Simulation summary

When the transition state of the gas-phase ligand exchange NbH3Cp2 + AlCl3 → NbH2Cp2Cl + AlHCl2 (singlet path) is calculated with ωB97X-D3(BJ), the Al-H distance (forming bond) is 1.60 Å and the Al-H Mayer bond order (forming bond) is 0.66.
When the TS of the ligand exchange SiHI2CH3(g) + Al(CH3)3(g) → SiI2(CH3)2(g) + AlH(CH3)2(g) (singlet path) is calculated with ωB97X-D3(BJ), the Al-H distance (forming bond) is 1.70 Å and the Al-H Mayer bond order (forming bond) is 0.41.